First-principles data

At the LC-ωPBE-D3(BJ)/SMD//B3LYP-D4 level, the aqueous cleavage of the Ge-O bond of Ge(GeH3)(OH)2-OGeH3 (a cluster model of germanium's native oxide) by H2O2 (keeping its O-O bond) (plus 3 explicit H2O, etchant conc. 1 M, proceeding associatively) (remark: this method missed its lab check; in ωB97M-V/SMD it lies below a neighboring minimum, so is no barrier from that side) shows a G_rel of the 1st TS (Ge–O formation with 2-fold H transfer, 25 °C, separated reactants as reference) of 78.9 kJ/mol, a ΔG of TS2 vs. separated reactants (H transfer, 25 °C) of 77.8 kJ/mol and a ΔG(TS3, Ge–O cleavage) vs. separated reactants at 25 °C of 49.9 kJ/mol.